- LuZr4TiGe4 (P4/m): HISS+SOC DOS within ~0.2 eV of E_F 0.585 states/eV per atom
- Ti4SnSiC2 (P-6m2), +1% uniaxial strain along [11-20]: DFT (r2SCAN) DOS within ~0.2 eV of E_F 0.395 states/eV per atom, energy difference ΔE with respect to the unstrained lattice 1.057 meV atom⁻¹, σ (uniaxial, tension positive) 2.519 GPa
- In2GaSbN4 (Amm2), same cell size and shape as In2GaAlN4: DFT (r2SCAN) mean nearest-neighbour distance 1.990 Å, average Sb-site bond length (4 nearest neighbors) 2.109 Å
- B2 MgLa: RPA@r²SCAN formation enthalpy -0.14 eV atom⁻¹ [observed: formation enthalpy -24.3 kJ/mol (β-brass type, 292 K)]
- Al2W5 (R-3m): DFT (PBEsol) elastic constant C33 458.6 GPa, elastic constant C44 45.73 GPa, VRH Poisson's ratio 0.346, longitudinal wave speed c_L in a polycrystal 4.682 km s⁻¹, S-wave velocity of the polycrystalline material 2.273 km s⁻¹, θ_D from the mean sound velocity 305.7 K
- Ni3AuSn2 (P3m1): mBEEF DOS within ~0.4 eV of E_F 0.638 states/eV per atom
- indium bismuthide (I4/m): DFT (r2SCAN) unit-cell parameter a 12.30 Å, unit cell dimension c 3.221 Å, volumetric mass density 8.820 g cm⁻³, mean nearest-neighbour distance 3.179 Å
- Sr2RuMnO6 (P4/mcc): CHGNet 0.3.0 (machine-learned potential) volume per atom 12.5 Å3/atom